A N dopant on an O site complexed with a Si dopant on an Y site in cubic Y$_2$O$_3$ (Ia$\bar{3}$, #206) (charge +3, C1 symmetry, local vibrational mode: the 3rd highest of 5) was studied in r²SCAN (remark: its lab check passed, but had no case like this), where its isotope shift of the harmonic wavenumber (¹⁵N in place of ¹⁴N at the defect's N) equals -0.5 cm-1, its isotope shift of the harmonic wavenumber (³⁰Si in place of ²⁸Si at the defect's Si) equals -11.7 cm-1 and its isotope shift of the harmonic wavenumber (¹⁸O in place of ¹⁶O at an O 1.66 Å from the defect's Si) equals -11.9 cm-1.

An O dopant on a S site complexed with the H interstitial in 2H-MoS$_2$ (2H polytype, at the measured lattice, charge 0, Cs symmetry, local vibrational mode: the highest of 4, mainly a stretch of O-H) was studied in r²SCAN, where its isotope shift of the harmonic wavenumber (D in place of the defect's H) equals -963.9 cm-1, its harmonic H/D wavenumber ratio (D in place of the defect's H) equals 1.373 and its isotope shift of the harmonic wavenumber (¹⁸O in place of ¹⁶O at the defect's O) equals -11.6 cm-1.

Within r²SCAN, a B dopant on a Ga site complexed with the Be interstitial in GaN (charge +2, Cs symmetry, local vibrational mode: the highest of 13, mainly a stretch of N-B) is found to have an isotope shift of the harmonic wavenumber (¹⁰B in place of ¹¹B at the defect's B) of 37.0 cm-1 and an isotope shift of the harmonic wavenumber (¹⁵N in place of ¹⁴N at an N 1.46 Å from the defect's B) of -8.3 cm-1.

A Si dopant on a Hf site complexed with a Ti dopant on a Hf site in monoclinic HfO$_2$ (P2$_1$/c, #14) (charge -1, C1 symmetry, local vibrational mode: the highest of 3, mainly a stretch of O-Si) was studied in r²SCAN (remark: its lab check passed, but had no case like this), where its isotope shift of the harmonic wavenumber (³⁰Si in place of ²⁸Si at the defect's Si) equals -9.7 cm-1 and its isotope shift of the harmonic wavenumber (¹⁸O in place of ¹⁶O at an O 1.64 Å from the defect's Si) equals -13.5 cm-1.